DFT results

Ni$_{4}$FeMn$_{3}$ [P4/mmm, no. 123] by rVV10 → N(E) within ~0.2 eV of E$_{F}$ 0.763 states/eV per atom, spin polarisation of the electronic states near the Fermi level -51.60 %, Hill-averaged shear modulus G$_{H}$ 62.04 GPa, E$_{VRH}$ 165.0 GPa, elastic stiffness c11 242.8 GPa, elastic stiffness c12 80.63 GPa
Co$_{6}$MoTa [I4mm, no. 107] by GAM → N(E) within ~0.2 eV of E$_{F}$ 1.323 states/eV per atom
In3Ag2Co2Sb3 [P3m1], at 4 GPa by PBEsol → N(E) within ~0.2 eV of E$_{F}$ 0.505 states/eV per atom
tantalum nitride [P6$_{3}$/mmc, no. 194], at the lattice parameters of HfN by r2SCAN → N(E) within ~0.2 eV of E$_{F}$ 0.222 states/eV per atom
L12 yttrium trialuminide by WC → N(E) within ~0.2 eV of E$_{F}$ 0.316 states/eV per atom, average electron speed at the Fermi level 7.878 10⁵ m/s
AgAuY [I4mm, no. 107] by PBEsol → N(E) within ~0.2 eV of E$_{F}$ 0.372 states/eV per atom, average electron speed at the Fermi level 6.187 10⁵ m/s
Bi2Te3-type indium(III) telluride [R-3m, no. 166], shear strain of +2.25% between the [1-100] and [11-20] directions by rVV10 → N(E) within ~0.2 eV of E$_{F}$ 0.317 states/eV per atom, strain energy 1.023 meV atom⁻¹, tangential stress 0.445 GPa
Ti5Nb [Amm2] by PBEsol → N(E) within ~0.2 eV of E$_{F}$ 1.362 states/eV per atom
Pt$_{5}$V$_{3}$ [P4/mmm, no. 123] by r2SCAN → N(E) within ~0.2 eV of E$_{F}$ 0.733 states/eV per atom, Hill-averaged shear modulus G$_{H}$ 117.0 GPa, E$_{VRH}$ 304.7 GPa, elastic stiffness c11 503.1 GPa, elastic stiffness c12 102.3 GPa, elastic stiffness c13 172.6 GPa
Ni$_{3}$Rh$_{2}$ [Immm, no. 71] by BEEF-vdW → N(E) within ~0.2 eV of E$_{F}$ 1.688 states/eV per atom, spin polarisation of the electronic states near the Fermi level -15.11 %, highest spin moment of any atom 0.661 μB
RhPt3 [Pm-3m] by HSE06 → N(E) within ~0.2 eV of E$_{F}$ 1.365 states/eV per atom, average electron speed at the Fermi level 3.868 10⁵ m/s
TaSn2S2Se4 [C2/m], +1.5% shear strain between [010] and [100] by HSE06+D3(BJ) → N(E) within ~0.2 eV of E$_{F}$ 0.106 states/eV per atom
AuNiAg$_{2}$ [P4/mmm, no. 123], at 1.5 gigapascals by HISS+SOC (remark: doubtful: the average over energy may be far from the value at the Fermi level itself, and can even change the other way) → N(E) within ~0.2 eV of E$_{F}$ 0.297 states/eV per atom
WPd4 [I4/m] by r2SCAN-L (remark: doubtful: the average over energy may be far from the value at the Fermi level itself, and can even change the other way) → N(E) within ~0.2 eV of E$_{F}$ 0.744 states/eV per atom
GeSeTe, sheet, -1% biaxial strain in its plane by HSE06 → N(E) within ~0.2 eV of E$_{F}$ 0.321 states/eV per atom, strain energy 3.429 meV atom⁻¹, mean in-plane 2D stress (positive = tensile) -1.052 N/m
Au$_{6}$LaSi$_{2}$ [P4/mmm, no. 123] by r2SCAN → N(E) within ~0.2 eV of E$_{F}$ 0.367 states/eV per atom